Within CCSD(T)//ωB97X-D3(BJ), the reaction ZrCl₃(OSiH₃)(g) + e⁻ → ZrCl₂(OSiH₃)⁻(g) + Cl(g) (remark: not checked against measurements) is found to have a thermochemical onset at 0 K of 3.73 eV.